DFT results

DFT-r2SCAN run on ZrMo2Be2C4 [#166] finished: volume per atom = 9.6 Å³ per atom
DFT-r2SCAN run on Al2NbO5 [P2] finished: volume per atom = 10.8 Å³ per atom
DFT-r2SCAN run on Cu2RuO3 [P21/m] finished: volume per atom = 11.2 Å³ per atom
DFT-r2SCAN run on LaSc2N3 [#1] finished: volume per atom = 14.1 Å³ per atom
DFT-PBEsol run on CoNiPd4Si3 [Amm2] finished: volume per atom = 13.0 Å³ per atom
DFT-r2SCAN run on ReFeNi2 [#59] finished: volume per atom = 12.1 Å³ per atom
DFT-r2SCAN run on ordered Ba0.8Sr0.2O [#87] finished: volume per atom = 20.5 Å³ per atom
r2SCAN+U run on PrEuTiO4 [Pna21] finished: volume per atom = 13.8 Å³ per atom